Within DFT-r2SCAN, tetragonal hafnium oxide is found to have a calculated least direct gap of 5.34 eV. Experimentally, HfO2 (phase not stated) has a smallest direct gap of 5.9 eV.